NaBa2Sr2B3N6 [Fmmm], at the lattice parameters of NaSr2Pb2B3N6 by GGA-PBEsol -> mean electron effective mass 0.38 m_e
Rh2CoBi [I4/mmm], parallel spin alignment by GGA-PBEsol -> volume 15.1 Å³/atom
rock salt tin(II) sulfide [Fm-3m] by r²SCAN -> energy relative to the Imm2 structure 26.53 meV/atom
Chevrel-phase UMo6S8 by PET-OMat-S (machine-learned potential) (remark: without LO-TO splitting) -> highest zone-center phonon frequency 416 cm-1